At the HSE06 hybrid DFT level, Zn2HfO4 (C2/m) (ε_biax = +0.5% in the (010) plane) shows a min. optical phonon freq. at Γ (imag. as negative) of 85.46 cm-1. According to PET-OMAD-S (machine-learned potential), Ag2HgGeSSe3 (Cm) (ε_biax = +1% in the (001) plane) has a min. optical phonon freq. at Γ (imag. as negative) of 23.23 cm-1. According to CHGNet 0.3.0+D3(BJ) (machine-learned potential), Sr2AsI (R-3m) (uniaxial strain ∥ [1-100]: -1.5%) has a min. optical phonon freq. at Γ (imag. as negative) of 71.18 cm-1. According to DFT (PBEsol), NbTi3 (I4/mmm) has a min. optical phonon freq. at Γ (imag. as negative) of 113.8 cm-1. At the r2SCAN+rVV10 level, Cu2Ga2S5 (P-3m1) (same cell size and shape as Mn2Ga2S5) shows a min. optical phonon freq. at Γ (imag. as negative) of -82.00 cm-1. According to HSE06 hybrid DFT, Co2Sn2Ge (P-3m1) (same cell size and shape as Co2Al2Ge) has a min. optical phonon freq. at Γ (imag. as negative) of 157.3 cm-1. At the HSE06 hybrid DFT level, MoSiB4 (Immm) shows a min. optical phonon freq. at Γ (imag. as negative) of -170.7 cm-1. According to MACE-MPA-0 (machine-learned potential), TiAlSe (P4/nmm) has a min. optical phonon freq. at Γ (imag. as negative) of 121.8 cm-1. At the DFT-LDA level, BaPdAu2 (R-3m) shows a min. optical phonon freq. at Γ (imag. as negative) of 61.37 cm-1. At the PET-MAD-S 1.6 (machine-learned potential) level, Na2LaBiTe4 (P2/m) shows a min. optical phonon freq. at Γ (imag. as negative) of 33.22 cm-1. In the lab, unstrained InP (cubic, F-43m) shows a thermal conductivity of 70 W/(m K). In the lab, unstrained InP (phase not stated) shows a thermal conductivity of 0.68 W/(cm K) (substrate, typical value). At the DFT (PBEsol) level, wurtzite indium phosphide (P6_3mc) (uniaxial strain ∥ [1-100]: +0.75%) shows a min. optical phonon freq. at Γ (imag. as negative) of 52.10 cm-1, a mean phonon thermal conductivity κph at a temperature of 300 K of 57.90 W m-1 K-1, a lattice thermal conductivity perpendicular to the c axis at 300 K of 58.53 W m-1 K-1, a κL along the c axis at 300 K of 56.65 W m-1 K-1 and a lattice thermal conductivity (κxx + κyy + κzz)/3 at 300 K with one isotope per element of 58.36 W m-1 K-1. At the DFT (PBEsol) level, InGaAl3N5 (R3m) (ε_biax = +1.5% in the (0001) plane) shows a min. optical phonon freq. at Γ (imag. as negative) of 74.87 cm-1, a mean phonon thermal conductivity κph at a temperature of 300 K of 66.93 W m-1 K-1, a lattice thermal conductivity perpendicular to the c axis at 300 K of 87.78 W m-1 K-1 and a lattice thermal conductivity (κxx + κyy + κzz)/3 at 300 K with one isotope per element of 68.49 W m-1 K-1. According to r2SCAN meta-GGA, CdZn3O4 (R3m) has a min. optical phonon freq. at Γ (imag. as negative) of 40.23 cm-1, a mean phonon thermal conductivity κph at a temperature of 300 K of 12.17 W m-1 K-1, a lattice thermal conductivity perpendicular to the c axis at 300 K of 14.94 W m-1 K-1 and a lattice thermal conductivity (κxx + κyy + κzz)/3 at 300 K with one isotope per element of 12.94 W m-1 K-1. At the DFT (PBEsol) level, InGa3Sb3As (P3m1) shows a min. optical phonon freq. at Γ (imag. as negative) of 28.95 cm-1, a mean phonon thermal conductivity κph at a temperature of 300 K of 7.359 W m-1 K-1, a lattice thermal conductivity perpendicular to the c axis at 300 K of 8.380 W m-1 K-1, a κL along the c axis at 300 K of 5.316 W m-1 K-1 and a lattice thermal conductivity (κxx + κyy + κzz)/3 at 300 K with one isotope per element of 7.433 W m-1 K-1. At the DFT (PBEsol) level, CuCdAlS3 (Cm) (ε_biax = +2% in the (001) plane) shows a min. optical phonon freq. at Γ (imag. as negative) of 60.88 cm-1. According to MACE-MPA-0 (machine-learned potential), Co4SiGe (Imma) has a min. optical phonon freq. at Γ (imag. as negative) of 65.31 cm-1.